Computed values

PBEsol predicts that Al3Sc (L12, Cu3Au structure type), Σ5 (210)[001] symmetric tilt GB, Ru on Sc site (one solute atom per 1.12 nm²) (remark: not checked against measurements) has a segregation energy from a substitutional site in bulk Al3Sc (negative if bound) (most stable site) of -0.68 eV.